Computed values

Ba3Sb2S7 (#15) by r²SCAN+rVV10 => formation energy per atom -1.5 eV atom⁻¹
Sr(AsF3)(AsF6)2 (P212121) by r2SCAN meta-GGA => formation energy per atom -2.6 eV atom⁻¹
TiPd2Bi (#123) by r2SCAN meta-GGA => formation energy per atom -0.4 eV atom⁻¹
Y3Pd (#62) by r2SCAN meta-GGA => formation energy per atom -0.5 eV atom⁻¹
Ra4CaU3O12 (C2/m) by r²SCAN+U => formation energy per atom -3.4 eV atom⁻¹
ScFeNi2C (#123) by r2SCAN meta-GGA => formation energy per atom -0.2 eV atom⁻¹
SnGe2Te2Se (#36) by r²SCAN+rVV10 => formation energy per atom -0.1 eV atom⁻¹
CsBiVCl6 (P312) by r²SCAN+U+rVV10 => formation energy per atom -1.6 eV atom⁻¹
Ni5P (#12) by r2SCAN meta-GGA => formation energy per atom -0.2 eV atom⁻¹
TlPuO(AsO4) (#15) by r²SCAN+U => formation energy per atom -2.2 eV atom⁻¹
Cs2HfCl4F2 (#12) by r²SCAN+rVV10 => formation energy per atom -2.8 eV atom⁻¹
Zr3Sn2S8 (#12) by r²SCAN+rVV10 => formation energy per atom -1.4 eV atom⁻¹
CaAcCr2O8 (#119) by r²SCAN+U => formation energy per atom -2.6 eV atom⁻¹
W2Ni8Pt (#12) by r2SCAN meta-GGA => formation energy per atom 0.0 eV atom⁻¹
Cs2NpI5Br (#107) by r²SCAN+U => formation energy per atom -1.6 eV atom⁻¹
K4CeDy3S8 (#166) by r²SCAN+rVV10 => formation energy per atom -2.2 eV atom⁻¹